Ti2W2C3 (space group I4/mmm) | PET-OMat-S (machine-learned potential) | lowest Γ-point phonon frequency excluding acoustic modes (imaginary reported as negative) 138.0 cm-1
MgZn₃SeTe₂S (space group #6) | DFT (PBEsol) | lowest Γ-point phonon frequency excluding acoustic modes (imaginary reported as negative) 36.57 cm-1
Ti₂NbSn (space group #225) | DFT (PBEsol) | lowest Γ-point phonon frequency excluding acoustic modes (imaginary reported as negative) 155.3 cm-1 | electron-phonon coupling strength λ 0.388 | 300 K electron mean free path 3.906 nm
PtIr2Cu3 (space group P-6m2), +0.75% biaxial strain in the (0001) plane | MACE-MPA-0 (machine-learned potential) | lowest Γ-point phonon frequency excluding acoustic modes (imaginary reported as negative) 43.09 cm-1